Computed values

4H-silicon carbide (P63mc), platinum on the silicon site (Pt_Si), 4H polytype, charge 0, spin 1, on the hexagonal site of Si, about Cs symmetry, nucleus: C with 3 Si at 1.85 to 1.86 Å and 1 Pt at 2.06 Å, 2.06 Å from the atom with the most spin by r²SCAN on HSE06 geometries (remark: the ground state is unsure; in a test radical the isotropic part was over 25% off the all-electron value) => isotropic ¹³C hyperfine coupling a 23.5 MHz, axial ¹³C hyperfine coupling b (A∥ = a + 2b) 11.0 MHz